First-principles data

Within optB88-vdW, the neutral point defect Ag$_{Se}$ in AgPd$_{2}$Se$_{4}$ (Fd$\bar{3}$m) (pure-element reservoirs, 56-atom supercell) (remark: doubtful: it includes the strain energy of another functional's geometry) is found to have a defect formation energy of 1.19 eV. Within r2SCAN meta-GGA, the neutral point defect Cd$_{i}$ in Cd$_{2}$OS (Pnma) (pure-element reservoirs, 32-atom supercell) is found to have a defect formation energy of 1.91 eV. ZnFrI$_{3}$(010) (Cmc2$_{1}$) (t$_{film}$ = 22.1 Å) was studied in r2SCAN meta-GGA, where its mean distance to the nearest neighbour equals 2.891 Å, its distance between the film's outermost nuclei equals 19.26 Å and its shortest distance between two atoms equals 2.569 Å. scandium monotelluride(11$\bar{2}$0) (P6$_{3}$/mmc) (t$_{film}$ = 6.1 Å) was studied in HISS, where its density of states within about 0.4 eV of the Fermi level equals 0.475 states/eV per atom. Within r2SCAN meta-GGA, VGe (P213) is found to have a lattice constant a of 4.843 Å, a density of 7.226 g/cm³, a mean distance to the nearest neighbour of 2.448 Å and a shortest distance between two atoms of 2.448 Å. GaRh$_{2}$Mn(110) (Fm$\bar{3}$m) (t$_{film}$ = 6.3 Å) was studied in r2SCAN meta-GGA, where its net moment equals 1.15 μB per atom. The point defect Ir$_{Te}$ in alpha-tellurium(IV) oxide (12.5% Ir doping) was studied in HSE03 (remark: doubtful), where its computed widest gap near the Fermi level equals 1.413 eV and its computed gap between filled and empty levels equals 1.102 eV. In the lab, undoped TeO2 (α, P41212) shows an optical gap of 3.75 eV. Within DFT (PBEsol), a (10-10) film of Mn2Fe3Al4 (about 14 Å thick (on the ordered crystal's own axes), with In for the outermost Al) is found to have a work function of 4.38 eV. Within DFT (PBEsol), Ni5Ga4Al (P4/mmm) is found to have a density of states within about 0.2 eV of the Fermi level of 0.410 states/eV per atom. Within r2SCAN meta-GGA, W substituting for Ti in TiCuAl4 (I4/mmm) (1 in 4) is found to have a lattice constant a of 6.299 Å, a lattice constant c of 5.497 Å, a mean distance from the doped site to its 10 nearest neighbours of 2.638 Å and a change in volume per atom of -1.502 %. Within TM, the point defect Cd$_{Al}$ (8-fold site) in Al$_{3}$Co$_{2}$Nb (P4/mmm) (1/12 substitution) (remark: doubtful: it includes the strain energy of another functional's geometry) is found to have a substitution energy of 2.42 eV. ZrScSi(100) (P4/nmm) (t$_{film}$ = 16.0 Å) was studied in WC, where its density of states within about 0.2 eV of the Fermi level equals 0.930 states/eV per atom. Within r2SCAN meta-GGA, wolframite-type magnesium molybdate(001) (t$_{film}$ = 9.8 Å) is found to have an ionization potential of 8.27 eV. Within PET-OMAD-S (machine-learned potential), BaZnInGa2 (Imm2) (remark: without LO-TO splitting) is found to have a top optical phonon of 185 cm⁻¹. Within HSE06 hybrid DFT, Zn$_{4}$Cd$_{2}$S$_{5}$Te (P3) is found to have a volume of 23.1 Å³ per atom. Within rev-vdW-DF2, Ge23Se (P1) (middle pair) (remark: doubtful: it includes the strain energy of another functional's geometry) is found to have an interaction energy of the pair (negative for attraction) of -0.149 eV. Within r2SCAN meta-GGA, the (001) surface of BaIrP (Cmce) (3.8 Å film) is found to have a mean distance to the nearest neighbour of 2.541 Å, a distance between the film's outermost nuclei of 3.313 Å and a shortest distance between two atoms of 2.184 Å. ZrCaP(100) (P4/nmm) (t$_{film}$ = 14.4 Å) was studied in r2SCAN meta-GGA, where its density of states within about 0.2 eV of the Fermi level equals 0.543 states/eV per atom. Within GAM, SrBa$_{2}$Ge$_{6}$ (Immm) (remark: doubtful: it includes the strain energy of another functional's geometry) is found to have an energy of formation of -0.17 eV per atom. Within r2SCAN meta-GGA, the point defect Ta$_{Nb}$ in Nb$_{2}$ZrP (Cmcm) (1/12 substitution) is found to have a density of states within about 0.4 eV of the Fermi level of 0.469 states/eV per atom. Al$_{5}$N$_{2}$PAs$_{2}$ (Imm2) was studied in DFT (PBEsol), where its density of states within about 0.4 eV of the Fermi level equals 0.068 states/eV per atom. Within DFT (PBEsol), CoRuY$_{2}$(110) (Fm$\bar{3}$m) (t$_{film}$ = 7.1 Å) is found to have a work function of 3.76 eV. Within mBEEF, Pb$_{2}$K$_{2}$Ge$_{2}$O$_{7}$ (P$\bar{3}$) is found to have an energy of formation of -1.82 eV per atom. Within MS-PBEl, the point defect Ta$_{Ti}$ in ordered Zr$_{0.5}$Ti$_{0.5}$SiO$_{4}$ (Cm) (1/4 substitution) (remark: doubtful: it includes the strain energy of another functional's geometry) is found to have a substitution energy of 1.67 eV.